compound & symmetry & system & method & remark & result \\
\hline
interstitially incorporated Co in amorphous TeO2 & - & charge state q = +1, electron chemical potential at midgap, average over the cells' most stable sites & HSE06 on r2SCAN geometries & not checked against measurements; a learned potential made the glass; charge or spin leaves the guest in some cells & solution energy relative to a free Co atom -4.04 eV \\
bare Mo(110) & - & band of the rock of CH3 bonded to C (mixed with the C-C stretch of CH3 bonded to C; the highest in wavenumber of 8 such; 2 modes per cell) at the reacting site after the step SiH3(NiPr2) → SiH3* + NiPr2*, 1.1 nm² cell & r2SCAN+rVV10 & the product may have lower forms & proportion of the band due to the named motion 54 % \\
gaseous SiEt2 & - & name: diethylsilicon & binary-encounter-Bethe (BEB) theory on Hartree-Fock orbitals with an ωB97M-V threshold & this method missed its lab check & maximum of the total ionization cross section σ_ion(E) for electron collisions 15.0 Å² \\
Pd_3/1T-SnS2 (monolayer) & - & putative global minimum, unreacted with the surface & r2SCAN+rVV10 & this method missed its lab check; rests on an intact structure that is metastable against reacting with the surface; this method wrongly makes the bulk metal magnetic & formation energy per atom relative to the bulk metal 1.15 eV \\
fluorinated monoclinic HfO2(001), with 7.6 bridging F per nm², after replacing 1.9 O per nm² by 2 F each & - & reaction O(surface) + F2(g) → 2 F(surface) + 1/2 O2(g), 1.05 nm² cell & RPBE//r2SCAN+rVV10 & not checked against measurements; a rebuilt layer, which a real surface needn't reach; the starting surface has a lower form & cumulative average reaction energy up to this coverage, starting from zero -4.37 eV \\
α-cristobalite SiO2(101) with 4.9 single silanols per nm² & - & etch step (*NH)2(*O)SiF + HF(g) + NH3(g) → (*NH)2SiF2 + *OH + NH3(g) (HF breaking the Si-O back bond, with NH3 as the proton's relay; NH in place of two of the site's O neighbours), 1.63 nm² cell & HSE06-D3(BJ)//r2SCAN+rVV10 with a CCSD(T) cluster correction & r2SCAN+rVV10 missed its lab check on barriers; a better way to the gas may need less; a higher saddle may lie on the way; a proton is already shared or passed in the adsorbed state; the products lie above the transition state; the saddle covers only a later part of the step & effective activation energy E_a,eff (largest rise from any state to any subsequent state, desorption included) 1.68 eV \\
gaseous Te(NH2)(NEt2) & - & name: amido(diethylamido)tellurium & ωB97M-V//ωB97X-D3(BJ) & the ion is at best metastable & energy change of the cation on relaxation from the neutral geometry -0.86 eV \\
a parallel bilayer of CdI2-type CaCl2 in AbC BcA stacking & - & sites lettered from the bottom, anions in capitals & r2SCAN+rVV10 & not checked against measurements & valence band maximum with respect to the top-side vacuum level, at 0.19 of the Γ→K distance -8.416 eV; layer-projected weight of the valence band maximum (VBM) on layer 1 from the bottom 50 %; layer-projected weight of the valence band maximum (VBM) on layer 2 from the bottom 50 %; E_C(M) − E_vac,top -2.339 eV; projected weight of the lowest-energy conduction band state on layer 1 from the bottom 50 %; projected weight of the lowest-energy conduction band state on layer 2 from the bottom 50 % \\
N2H4(ads) on Ir(111) with an initial EtCp coverage of 1.9 per nm² & - & lateral cell area: 1.61 nm² & rev-vdW-DF2 & this method missed its lab check on clean surfaces; the clean surface's cell may differ in width & adsorption energy penalty vs. the clean surface (positive = weaker binding) 0.42 eV \\
CuAu-type In0.5Ga0.5As & - & zinc–sulfur complex (Zn_Ga–S_As), alloy with ordered site occupancies, energetically preferred defect structure taken separately for each charge & DD-r2SCAN & not checked against measurements & V_rel (q = 0) -4.6 Å3; biaxial strain coefficient of the formation energy, (001) plane, tensile strain positive, charge state q = 0 11 meV/%; minimum strain derivative of the defect formation energy over orientations, uniaxial tension along [100] of the tetragonal cell, charge state 0 1 meV/%; maximum strain derivative of the defect formation energy over orientations, uniaxial tension along [100] of the tetragonal cell, charge state 0 10 meV/% \\
ordered Hf0.5Zr0.5O2 & Pc, #7 & vacancy–yttrium complex (Va_O–Y_Hf), alloy with ordered site occupancies, energetically preferred defect structure taken separately for each charge & r2SCAN & its two charges lie on unlike sites or axes; not checked against measurements & (0/−) acceptor level above the valence band 3.55 eV; pressure coefficient of ε(0/-1) − E_V 3 meV/GPa; pressure coefficient of E_C − ε(0/-1) 10 meV/GPa \\
hydroxylated wurtzite ZnO(0001) (5.6 bridging OH/nm²) & - & O atom (in ClHOSn; bonded to H and Sn, and to Zn of the surface; donating an H bond to O) of the adsorbed product of the step O-SnCl3* + H2O → O-SnCl2(OH)* + HCl (earlier: SnCl4 binds at O-H and loses Cl as HCl), adsorbed at a surface density of 0.92 × 10¹⁴ per cm² & HSE06 ΔSCF on r2SCAN+rVV10 geometries & its lab check passed, but had no case like this; the slab has an unscreened polarization field; the slab's own field lowers the top's lines by roughly 0.2 eV against the substrate's; the product may have lower forms & O 1s binding energy (referenced to the vacuum level of the adsorbate-free surface, calibrated to one measured line) 534.39 eV; O 1s binding energy shift relative to the substrate peak 1.28 eV \\